Computed values

reaction of adsorbed Ir(CH2CHCH2)(CO)3 with adsorbed O to give adsorbed Ir(CO)3 and adsorbed CH2CH(CH2)O on Ir(211) pre-covered with 7.7 O atoms per nm², 1.82 nm² cell by harmonic transition-state theory on RPBE//rev-vdW-DF2 (remark: an adsorbed state may be short-lived; it may split as it lands; an earlier saddle may be higher; may be too fast, as any rise to the separated fragments isn't counted) → log10 k_fwd (s⁻¹ per site, unit coverages) at 200 °C 3.4, log10 k_fwd (s⁻¹ per site, unit coverages) at 300 °C 5.2, log10 k_fwd (s⁻¹ per site, unit coverages) at 400 °C 6.4